First-principles data

According to r²SCAN+rVV10, the etch step (*O)3Si(OH) + H2O(g) → (*O)2Si(OH)2 + *OH (H2O breaking the Si-O back bond) on hydroxylated α-quartz SiO2(10-10) with 7.6 vicinal silanols nm⁻² (1.31 nm² supercell) (remark: this method missed its lab check on barriers) has an activation barrier (from the adsorbed state) of 2.01 eV, a transition-state energy (relative to the separated reactants) of 1.35 eV and a reverse barrier of 1.32 eV.
At the HSE06-D3(BJ)//r²SCAN+rVV10 level, the etch step (*Si)(*SiH)Si(OH)2 + H2O(g) → (*Si)Si(OH)3 + *SiH2 (H2O breaking the Si-Si chain bond; once the site has reacted with 1 H2O) on (110) surface of silicon with every outermost atom terminated by a single hydrogen atom (1.25 nm² supercell) (remark: r2SCAN+rVV10 missed its lab check on barriers) shows an activation barrier (from the adsorbed state) of 1.77 eV, a transition-state energy (relative to the separated reactants) of 1.31 eV and a reverse barrier of 1.50 eV.
At the HSE06-D3(BJ)//r²SCAN+rVV10 level, the etch step (*Ge)GeH3 + *Ge-H → *Ge + *Ge + GeH4(g) (GeH4 leaving, with a neighbour's H; once the site has reacted with 2 H2) on (2×1) Si0.5Ge0.5(100) with one hydrogen atom chemisorbed on each atom of the surface dimers (1.22 nm² supercell) (remark: r2SCAN+rVV10 missed its lab check on barriers; one random arrangement of the alloy) shows an activation barrier of 1.74 eV.
According to HSE06-D3(BJ)//r²SCAN+rVV10, the etch step (*Ge)2(*GeH)Ge(SH) + HF(g) + HF(g) → (*Ge)2(*GeH)GeF + HF(g) + H2S(g) (HF replacing SH, with a second HF as the proton's relay) on one-SH-one-H-per-dimer Ge(100)-(2×1) with all SH on the same side of the row (the site Ge atom begins bonded to S at 2.26 Å and to Ge at 2.45, 2.46, 2.50 Å, 1.28 nm² lateral cell) (remark: r2SCAN+rVV10 missed its lab check on barriers) has an activation barrier (from the adsorbed state) of 1.00 eV and an overall barrier (largest rise from any state to a later one, desorption included) of 1.20 eV.
At the ωB97M-V//r²SCAN+rVV10 level, the ligand transfer F* + SiHCl(CH3)2 → Cl* + SiHF(CH3)2, which hands Cl to a top Ga atom (originally bonded to 3 N and 3 F) on GaN(0001) with three F for every four top Ga atoms (surface unit cell of 1.40 nm²) (remark: r2SCAN+rVV10 missed its lab check on barriers; a barrierless path may exist; a higher saddle may lie on the way; the polar slab has an unscreened field) shows an activation barrier (from the adsorbed state) of 0.38 eV, a transition-state energy (relative to the separated reactants) of -0.99 eV and a reverse barrier (from the adsorbed products) of 0.95 eV.
At the RPBE//r²SCAN+rVV10 level, the etch step (*N)2(*NH)Si(SH) + HF(g) + H2O(g) → (*N)2(*NH)SiF + H2O(g) + H2S(g) (HF replacing SH, with H2O as the proton's relay) on β-Si3N4(0001) with 6.0 NH2 and 6.0 NH per nm² (1.50 nm² cell) (remark: r2SCAN+rVV10 missed its lab check on barriers; a barrierless path may exist; a higher saddle may lie on the way) shows an activation barrier (from the adsorbed state) of 2.01 eV.
According to HSE06-D3(BJ)//r²SCAN+rVV10, the reaction H(g) + NH2* → NH* + H2(g) (abstraction by a radical) at a surface Si atom on 3C-SiC(001)-2×1, otherwise covered with H (H* on an Si next to the site, 1.52 nm² cell) (remark: r2SCAN+rVV10 missed its lab check on barriers; an electron probably moves on adsorption; the surface has already gained unpaired spins) has an activation barrier (from the adsorbed state) of 1.20 eV.
According to r²SCAN+rVV10, the reaction PH3(g) → PH2* + H* (dissociative adsorption; PH2 goes to the Ga atom and H to the As atom) at two bonded surface atoms (bare Ga and bare As) on adsorbate-free GaAs(111)A in its (2×2) phase (surface cell area 1.66 nm²) (remark: this method missed its lab check on barriers) has an activation barrier (from the adsorbed state) of 1.21 eV, a transition-state energy (relative to the separated reactants) of 0.67 eV and a reverse barrier of 0.99 eV.
According to rev-vdW-DF2//r²SCAN+rVV10, the reaction O-GaEt2* + H2O → O-GaEt(OH)* + C2H6 (co-reactant's ligand exchange; following O-H* + GaEt3 → O-GaEt2* + C2H6; the grafted Ga is bonded to one O and one OH of the surface) on OH-covered bixbyite In2O3(111), bridging OH site density 3.4 per nm² (surface cell area 1.78 nm²) (remark: r2SCAN+rVV10 missed its lab check on barriers; a higher saddle may lie on the way; the barrier may be largely the molecule's release from another site) has an activation barrier (from the adsorbed state) of 1.23 eV, a transition-state energy (relative to the separated reactants) of 0.27 eV and a reverse barrier (from the adsorbed products) of 1.28 eV.
According to RPBE//r²SCAN+rVV10, the ligand transfer F* + SiBr4 → Br* + SiFBr3, which hands Br to a top Hf atom (originally bonded to 5 F and 3 O) on fluorinated (-111) surface of monoclinic HfO2 with 18.3 F atoms per nm² (surface unit cell of 1.31 nm²) (remark: r2SCAN+rVV10 missed its lab check on barriers; a higher saddle may lie on the way; a lower path may exist; the starting site has a lower form; the surface is metastable, as it has a lower form) has an activation barrier (from the adsorbed state) of 1.99 eV, a transition-state energy (relative to the separated reactants) of 2.36 eV and a reverse barrier (from the adsorbed products) of 0.50 eV.
At the rev-vdW-DF2//r²SCAN+rVV10 level, the reaction CH3* + H* → CH4(g) (recombinative desorption) at two top atoms that face each other across a trough (Al-CH3 and Sb-H) on otherwise clean AlSb(110) (1.61 nm² cell) (remark: r2SCAN+rVV10 missed its lab check on barriers) shows an activation barrier of 0.99 eV and a reverse barrier (from the adsorbed products) of 1.70 eV.
At the r²SCAN+rVV10 level, the ligand transfer F* + B(CH3)3 → CH3* + BF(CH3)2, which hands CH3 to a top Al atom (originally bonded to 2 O and 2 F) on amorphous Al2O3 with 7.2 F per nm² (1.11 nm² cell) (remark: this method missed its lab check on barriers; one patch of a glass that a learned potential made; the surface is metastable, as it has a lower form) shows an activation barrier (from the adsorbed state) of 0.63 eV, a transition-state energy (relative to the separated reactants) of 0.15 eV and a reverse barrier (from the adsorbed products) of 0.16 eV.